{"formula": "amorphous InGaZnO4 of low density (5.53 g/cm³)", "case": "O atom (bonded to 1 In, 1 Ga and 1 Zn; to 1 In, 1 Ga and 2 Zn without the defect; 3.48 Å from the defect) at interstitial H (charge +1; as a hydroxyl; nearest metals Ga at 2.5 Å, In at 2.7 Å, In at 2.7 Å, In at 2.8 Å and Zn at 3.1 Å)", "xc": "r²SCAN", "remark": "not checked against measurements; a learned potential made the glass; without the cell's charged background, about 0.2 eV higher per unit of positive charge; with the core hole its sign may differ", "O 1s binding energy shift in the initial-state approximation, relative to the O mean in the pristine film [eV]": -0.34, "initial-state O 1s core-level shift (CLS) from the same atom's binding energy in the pristine structure [eV]": -0.27}
{"formula": "gaseous CH3CHNHCH(CH3)2", "xc": "ωB97M-V//ωB97X-D3(BJ)", "remark": "not checked against measurements", "adiabatic ionisation potential (AIP) [eV]": 5.10}
{"formula": "H/Si(001)-(2×1)", "case": "reaction SiHCl(g) + H* → SiH2Cl* (insertion in a surface bond) at a surface Ge atom next to Ge, 2.36 nm² cell", "xc": "RPBE//r2SCAN+rVV10", "remark": "not checked against measurements", "reactant adsorption energy (negative if bound) [eV]": -0.27, "reaction energy ΔE, separated reactants → product [eV]": -1.93}
{"formula": "gas-phase reaction SiMeCl3 + HF → SiMeFCl2 + HCl", "xc": "transition-state theory on ωB97M(2)//PBE0-D3(BJ)", "remark": "not checked against measurements; the barrier from the reactants' complex may be much higher", "base-10 logarithm of the per-molecule reaction rate in s⁻¹ at 200 °C and p(co-reactant) = 100 Pa": -10.8, "base-10 logarithm of the per-molecule reaction rate in s⁻¹ at 300 °C and p(co-reactant) = 100 Pa": -8.4, "base-10 logarithm of the per-molecule reaction rate in s⁻¹ at 400 °C and p(co-reactant) = 100 Pa": -6.7}